{"compound": "gaseous BiH3", "system": "name: bismuth trihydride", "method": "CCSD(T)//ωB97X-D3(BJ)", "remark": "not checked against measurements", "vertical ionization energy [eV]": 9.78, "adiabatic ionization energy (the cation is rearranged) [eV]": 8.25}
{"compound": "gaseous WO3", "system": "name: tungsten trioxide", "method": "ωB97M-V//ωB97X-D3(BJ)", "remark": "not checked against measurements", "vertical ionization energy [eV]": 11.42, "adiabatic ionization energy [eV]": 11.04, "vertical electron affinity [eV]": 3.37, "adiabatic electron affinity [eV]": 3.60, "anion vertical detachment energy [eV]": 3.97}